DFT results

At the DFT (r2SCAN) level, the (101) surface of tetragonal SrTiO3 [I4/mcm] (ending in half a plane of SrO3 over Ti, SrO3 and Ti) shows an isotropic part of the surface stress tensor (positive for tension) of -0.9 N/m.
At the DFT (r2SCAN) level, the Pt1 Rh2 Ti3(131) surface [Cmmm] (top layer Pt1 Rh2 Ti3, then Pt1 Rh2 Ti3) shows an isotropic part of the surface stress tensor (positive for tension) of 2.3 N/m.
According to DFT (r2SCAN), the ordered Fe3Ge0.5Si0.5(101) surface [P4/mmm] (top layer a half layer of Fe, then 2 Fe and GeSi) has an isotropic part of the surface stress tensor (positive for tension) of 0.8 N/m.
According to DFT (r2SCAN), the Cu4 K2 Se9 Y4(001) surface [C2/m] (top layer Cu, then Se) has an isotropic part of the surface stress tensor (positive for tension) of 1.0 N/m.
At the DFT (r2SCAN) level, the (10-11) surface of Pd6Te [R-3m] (ending in half a plane of Te over Pd) shows an isotropic part of the surface stress tensor (positive for tension) of 1.7 N/m.
At the DFT (r2SCAN) level, the Fe3 Pd2 Pt1(010) surface [Cmmm] (top layer FePd, then FePt) shows an isotropic part of the surface stress tensor (positive for tension) of 1.4 N/m.
At the r²SCAN+rVV10 level, the (100) surface of Ca3In2As4 [Pnnm] (ending in half a plane of Ca over In) shows an isotropic part of the surface stress tensor (positive for tension) of 0.4 N/m.
According to DFT (r2SCAN), the monoclinic nickel diphosphide(20-1) surface (top layer P, then Ni) has an isotropic part of the surface stress tensor (positive for tension) of -0.8 N/m.
At the DFT (r2SCAN) level, the Mg3 Pd2 Rh1(100) surface [P4/mmm] (top layer a half layer of Mg, then RhPd2) shows an isotropic part of the surface stress tensor (positive for tension) of 1.2 N/m.
At the DFT (r2SCAN) level, the As2 Au1 Ca2 Pd1(0001) surface [P-6m2] (top layer a half layer of AuAs, then Ca) shows an isotropic part of the surface stress tensor (positive for tension) of -0.4 N/m.
According to DFT (r2SCAN), the Tb3 Tl5(111) surface [Cmcm] (top layer Tl, then Tl and Tb) has an isotropic part of the surface stress tensor (positive for tension) of 1.3 N/m.
According to r²SCAN+rVV10, the K2 Mn1 S2(110) surface [Ibam] (top layer K, then S) has an isotropic part of the surface stress tensor (positive for tension) of 0.2 N/m.